{"compound": "hexagonal La₂GaSi₂Ge", "space_group": "P6̄m2, hexagonal", "method": "GGA-PBEsol", "density of states within about 0.2 eV of the Fermi level [states/eV per atom]": 0.579, "Drude plasma energy (mean over directions) [eV]": 4.489, "Drude plasma energy (in the basal plane) [eV]": 4.840, "Drude plasma energy (along c) [eV]": 3.687, "resistivity times mean free path, ρλ (mean over directions) [10⁻¹⁶ Ω m²]": 14.04, "resistivity times mean free path, ρλ (in the basal plane) [10⁻¹⁶ Ω m²]": 12.66}
{"compound": "tetragonal MgBeGe₂P₄", "space_group": "I4̄, tetragonal", "system": "-3.6% (001) biaxial strain, out-of-plane dimension fixed", "method": "GGA-PBEsol", "remark": "doubtful", "mean electronic relative permittivity": 10.61, "long-wavelength refractive index (mean over directions)": 3.258}
{"compound": "RbKNa4H6", "space_group": "C2/m", "method": "PBEsol+D3(BJ)+SOC", "calculated band gap [eV]": 2.87}
{"compound": "tetragonal Cd₅S₃Te₂", "space_group": "I4̄m2, tetragonal", "method": "GGA-PBEsol", "remark": "without LO-TO splitting", "highest zone-center phonon [cm-1]": 267}
{"compound": "hexagonal TiPdSi", "space_group": "P6₃mc, hexagonal", "method": "GGA-PBEsol", "elastic constant C33 [GPa]": 189.9, "elastic constant C44 [GPa]": 72.90, "Drude plasma energy (mean over directions) [eV]": 2.246, "Drude plasma energy (in the basal plane) [eV]": 2.420, "Drude plasma energy (along c) [eV]": 1.850, "resistivity times mean free path, ρλ (mean over directions) [10⁻¹⁶ Ω m²]": 29.60}
{"compound": "rhombohedral Co₂GaBiO₆", "space_group": "R3, rhombohedral", "method": "r²SCAN", "remark": "not the ground state", "lowest optical phonon at the zone centre (negative if imaginary) [cm⁻¹]": 130.3}
{"compound": "cubic BaSrOsH₆", "space_group": "F4̄3m, cubic", "method": "r2SCAN+D3(BJ)-ATM", "mean electronic relative permittivity": 4.109, "long-wavelength refractive index (mean over directions)": 2.027, "birefringence (extraordinary less ordinary index)": 0.000}
{"compound": "rhombohedral InGa₂BSb₄", "space_group": "R3m, rhombohedral", "method": "HSE", "formation energy [eV/atom]": 0.08}